Zr6O2N (Pnnm), (001) surface | DFT (r2SCAN) | work function φ: 2.94 eV
(010) CrMnFeC surface (Pna21, No. 33) | DFT (r2SCAN) | work function φ: 4.40 eV
Zr3NbSe8 (R-3m), (0001) surface | r2SCAN+rVV10 | work function φ: 5.33 eV
(203) YbSc2S4 surface (Pnma, No. 62) | DFT (r2SCAN) | work function φ: 4.53 eV
(210) Nb6BiSb surface (Pm-3, No. 200) | DFT (r2SCAN) | work function φ: 4.04 eV
(10-12) ZrTiCr2Ge2 surface (P-62m, No. 189) | DFT (r2SCAN) | work function φ: 3.50 eV
(11-1) ThC surface (C2/m, No. 12) | DFT (r2SCAN) | work function φ: 1.63 eV
(10-14) YScO2 surface (R-3m, No. 166) | DFT (r2SCAN) | work function φ: 3.47 eV
(001) NiZnP2 surface (Cmcm, No. 63), treated as non-magnetic | DFT (r2SCAN) | work function φ: 5.11 eV
(11-20) Fe4Ru3Pd surface (P-6m2, No. 187) | DFT (r2SCAN) | work function φ: 4.29 eV
(201) ε-FeSi surface | DFT (r2SCAN) | work function φ: 4.77 eV
(0001) Nb3VN4 surface (P63/mmc, No. 194) | DFT (r2SCAN) | work function φ: 3.61 eV